First-principles data

silicon carbide (#156), +1.5% isotropic strain within the (11-20) plane
functional: GGA-PBEsol
strain energy: 7.878 meV atom⁻¹
average in-plane normal stress (+ tensile, − compressive): 7.968 GPa

CoAl2 (Cmcm)
functional: r²SCAN
DOS within ~0.2 eV of EF: 0.400 states/eV per atom
directionally averaged bare plasma frequency: 4.402 eV
⟨ρλ⟩ (orientational average): 14.09 10⁻¹⁶ Ω m²

Ag2Cu3Ni (#164)
functional: GGA-PBEsol
K0: 153 GPa

TaLiS3 (#161)
functional: HISS
calculated minimum direct energy gap: 1.966 eV

Ir2Zr2La (#139), at p = 3 GPa
functional: optB88-vdW
volume: 22.5 Å3/atom

V7Ge (Pm-3)
functional: GGA-PBEsol
formation energy from the elements: -0.21 eV/atom

BiMg2PO6 (#63)
functional: HSE
calculated bandgap: 5.07 eV

PdSrH4 (#71)
functional: LDA
remark: doubtful
effective mass of electrons: 0.43 m_e